DFT results

Within transition-state theory on optB88-vdW//r²SCAN+rVV10 (no better than guessing on published processes), the initial uptake of MoO2Cl2 after the inhibitor 3-hexyne (100 Pa; a full layer wherever it stays) on OH-terminated amorphous MoO3 (4.1 groups/nm², a model for natively oxidized Mo) relative to OH-terminated amorphous HfO2 (6.7 groups/nm²) (10 Pa precursor partial pressure) (remark: r2SCAN+rVV10 missed its lab check on sticking probabilities; first steps on ideal surfaces, not a film's selectivity; one patch of a glass that a learned potential made; this approach missed its lab check on selectivity; uptake on oxidised Mo is rough) is found to have a log10 of the uptake rate on oxidised Mo over that on HfO2 (250 °C) of -5.9.